1. Rb₂PdSe₂ (rubidium palladium selenide) (Immm, #71): r2SCAN+rVV10 Rb root mean square displacement (1D RMSD) at 298 K 0.141 Å, Pd root mean square displacement (1D RMSD) at 298 K 0.102 Å, Se root mean square displacement (1D RMSD) at 298 K 0.115 Å
2. GeSi7O16 (P3121): r2SCAN Ge root mean square displacement (1D RMSD) at 298 K 0.078 Å, Si root mean square displacement (1D RMSD) at 298 K 0.076 Å, O root mean square displacement (1D RMSD) at 298 K 0.106 Å
3. pyrite-type manganese ditelluride: r2SCAN+rVV10 Mn root mean square displacement (1D RMSD) at 298 K 0.115 Å, Te root mean square displacement (1D RMSD) at 298 K 0.099 Å
4. α-AgCuO₄P: r2SCAN Ag root mean square displacement (1D RMSD) at 298 K 0.125 Å, Cu root mean square displacement (1D RMSD) at 298 K 0.104 Å, P root mean square displacement (1D RMSD) at 298 K 0.079 Å, O root mean square displacement (1D RMSD) at 298 K 0.107 Å